Simulation summary

Within SOGGA11, BiLi3O4 in P2/c is found to have an electron effective mass of 0.70 mₑ. CdPbSe2 in P63mc was studied in DFT-PBEsol, where its electron effective mass equals 0.26 mₑ.